First-principles data

tetragonal ScNbSi (space group P4/nmm), (100) face, 3.8 Å slab / PBEsol / specific surface energy: 2.0 J/m2
monoclinic CuCd2GaS4 (space group Cm), (010) face, 9.7 Å slab / EV93 / EA: 3.4 eV
tetragonal Mg7NiO8 (space group P4/mmm), neutral missing Mg atom (site 1 of 4), 32 atoms/cell / r2SCAN / total magnetic moment per cell: 2.002 μB / maximum spin magnetic moment on a single atom: 1.186 μB
Ta2AgAl3 (space group P63/mmc), (10-10) surface, 4.5 Å film / r2SCAN+SOC / average DOS within approximately ±0.2 eV of the Fermi level: 0.853 states/eV per atom